Calculated properties

the reaction Al(N(CH3)2)2(Cp)* → Al(N(CH3)2)2* + (Cp)* on Al-terminated Ni2Al3(10-11)
functional: optB88-vdW//rev-vdW-DF2
remark: this method puts whole depositions too far uphill; an adsorbate's ring lies on the surface, and has nearly left its metal
reaction energy (each species adsorbed separately): -0.32 eV

the reaction BF2* → BF* + F* on Ir(100)
functional: rev-vdW-DF2
remark: not checked against measurements
reaction energy (each species adsorbed separately): 0.21 eV

Ge(001) 2×1 surface without co-adsorbates, reaction B(C2H5)2* → BC2H5* + H* + C2H4(g) (β-hydride elimination; the group's β H atom goes to a surface Ge atom that is three or more bonds from its site) at the two atoms of one dimer (Ge-B(C2H5)2 and Ge-H), lateral cell area of 2.56 nm²
functional: HSE06-D3(BJ)//r2SCAN+rVV10
remark: not checked against measurements
reaction energy (to the separated products): 2.62 eV

Ru(10-10) at a terrace loading of 1.1 Br/nm², etch step *Ru + *Br → RuBr(g) (the Ru is an adatom, and takes Br from the terrace), A = 0.92 nm² per surface cell
functional: rev-vdW-DF2//r2SCAN+rVV10
remark: not checked against measurements; another form of the site takes a further ligand with no barrier; its electronic state is in doubt; r2SCAN+rVV10's magnetism here may be an artefact
reaction energy (to the adsorbed products, before desorption): -0.07 eV

HCOOH* → CHOH* + O* on Mo(321) precovered with 9.0 CO/nm², lateral cell area: 1.11 nm²
functional: optB88-vdW//rev-vdW-DF2
remark: not checked against measurements; the surface itself rearranges; the layer rearranges into a higher form than its reference, and a lower one may exist; the layer has a lower arrangement that the search missed; the search may have missed a lower arrangement of the layer
reaction energy (each species adsorbed separately): -0.68 eV

hydrogenated amorphous silicon carbide (SiC:H) with 42% H (modelled as Si40C44H60), reaction Si-Si + H2S → Si-SH + H-Si of one molecule with one Si-Si bond, at one 2.31 Å bond picked as typical, with the attacked Si bonded to 1 H, 2 C and 1 Si, and the leaving Si to 2 C and 2 Si at angles of 103°, 113° and 114° to the bond
functional: rev-vdW-DF2 on r2SCAN+rVV10 geometries
remark: the same calculation in r2SCAN+rVV10 missed its lab check on reaction energies; the glass is a bond-switching model
reaction energy (from the free gas and the empty glass, negative if favourable): 1.13 eV

the reaction Hf(NH3)Cp2* → Hf(NH3)(Cp)* + (Cp)* on Hf/N-terminated HfN(100)
functional: r2SCAN+rVV10//rev-vdW-DF2
remark: this method puts whole depositions too far uphill
reaction energy (each species adsorbed separately): 0.48 eV

reaction Al(N(CH3)2)Cl2* → Al(N(CH3)2)Cl* + Cl* on Al/Cu-terminated θ-CuAl2(101)
functional: RPBE//rev-vdW-DF2
remark: this method puts whole depositions too far uphill
reaction energy (each species adsorbed separately): 0.10 eV

GeO2 in non-crystalline form, reaction Ge-O + HBr → Ge-Br + H-O of one molecule with one Ge-O bond, mean value for 3 representative bonds
functional: r2SCAN+rVV10
remark: this method missed its lab check on reaction energies; a learned potential made the glass; at some sites the attacked bond doesn't fully break
reaction energy (from the free gas and the empty glass, negative if favourable): 0.28 eV

reaction Rh(C2H4)2(Cp)* → Rh(C2H4)(Cp)* + C2H4* on Rh(100)
functional: r2SCAN+rVV10//rev-vdW-DF2
remark: this method puts whole depositions too far uphill; an adsorbate's ring lies on the surface, and has nearly left its metal; a bond is so stretched that an adsorbate may be little more than its pieces; a pose with a barely broken bond is lower
reaction energy (each species adsorbed separately): -1.02 eV

bond scission of adsorbed SiF2(CH3)2 that gives SiF(CH3)2* and F* on platinum (111)
functional: optB88-vdW//rev-vdW-DF2
remark: not checked against measurements
reaction energy (each species adsorbed separately): 1.17 eV

the reaction MoCl5* + Si* → MoCl4* + SiCl* on Mo/Si-terminated tetragonal MoSi2(110)
functional: rev-vdW-DF2
remark: this method puts whole depositions too far uphill
reaction energy (each species adsorbed separately): -0.11 eV